| crystal | space group | system | theory | result |
|---|---|---|---|---|
| schafarzikite-type ZnSb2O4 | - | - | DFT-HSE06 | calculated E_g^dir 3.74 eV; calculated band gap with SOC 3.69 eV; D_calc 5.60 g/cm^3; energy above the convex hull of competing phases 6 meV per atom |
| monoclinic WMo2O8 | C2/m, #12 | (100) surface | r²SCAN+U+rVV10 | H2O adsorption energy (ΔE_ads) at a cationic metal or metalloid center -0.84 eV; adsorption energy difference (CO minus H2O) at a metal or metalloid cation site 0.44 eV; CO adsorption energy (ΔE_ads) at a cationic metal or metalloid center -0.40 eV |
| monoclinic ZrTi5N5 | Cm, #8 | (131) surface | DFT-r2SCAN | E_surf 1.60 J m-2 |
| trigonal Ba6ZnAl9 | P3m1, #156 | - | DFT-r2SCAN | formation energy per atom -0.29 eV/atom |
| CsSnF3 | R3m | - | a fit to the RPA's screening (on r²SCAN's bands) | inverse screening length 1.24 Å⁻¹ |
| double perovskite Sr2SmSbO6 | - | - | DFT-r2SCAN | shear modulus G 72 GPa; Young's modulus 184 GPa |
| tetragonal RbMnZnAs2 | P4_2/mmc, #131 | - | DFT-r2SCAN | formation energy per atom -0.55 eV/atom |
| trigonal Ca3TeO6 | P-31c, #163 | - | DFT-r2SCAN | bulk modulus B 102 GPa |
| monoclinic CuMg3AlTe5 | P2_1, #4 | (20-1) surface | r²SCAN+rVV10 | E_surf 0.44 J m-2 |
| rhombohedral Sc2HfWReOs3 | R3m, #160 | (11-20) surface | DFT-r2SCAN | E_surf 2.77 J m-2 |
| cubic ThO | Fm-3m, #225 | - | r²SCAN+rVV10 | D_calc 12.67 g/cm^3; energy above the convex hull of competing phases 301 meV per atom; atomization energy per atom 7.49 eV/atom; density of states at the Fermi energy 0.38 per eV per atom |
| monoclinic HfHgAl | P2/m, #10 | - | DFT-r2SCAN | D_calc 11.23 g/cm^3; energy above the convex hull of competing phases 156 meV per atom; atomization energy per atom 3.63 eV/atom; density of states at the Fermi energy 0.59 per eV per atom |